Calculated properties

Calculations on substitutional Al_N in the TiN(001)-electrode/a-HfO2/TiN(001)-electrode stack (2.6 Å from the electrode's outer plane at interface 1, at a site bonded to 5 Ti, 8.6×10¹³ per cm²) with LAK (remark: one site in one model; the defect moves or rebonds away from this site; includes a wider rearrangement of the stack; not checked against measurements) yield a formation energy at the electrode's Fermi level (against fcc Al and N2 molecules) of 4.15 eV.